First-principles data

crystal & space group & system & theory & distance from the O atom to its nearest neighbour, Pb (charge 0) [Å] & displacement of the O atom from the lattice site (charge 0) [Å] \\
\hline
rock salt PbSe & Fm$\bar{3}$m & oxygen substitutional on selenium ($\mathrm{O_{Se}}$) & HSE & 2.29 & 0.78 \\